Computed values

elementary step Rh(CH2CHCH2)3* + H* → Rh(CH2CHCH2)2* + CH3CHCH2* on Rh(100)
functional: rev-vdW-DF2
remark: the saddle is only one stage's, and another may be higher; the barrier may be far too high, as the path may not begin at the reactant's lowest pose; the path may not begin at the reactant's pose; DFT didn't follow the whole path; the saddle is mainly another motion than the bond's breaking
length of the breaking Rh-C bond in the transition state: 2.22 angstrom
r(C···H) of the newly forming bond in the transition structure: 1.26 angstrom
rigid-slab imaginary frequency at the first-order saddle point, given as a positive number: 131 cm-1
q_Bader(ads) at the TS: -0.30 e
zero-point energy contribution to the forward activation barrier: 0.03 eV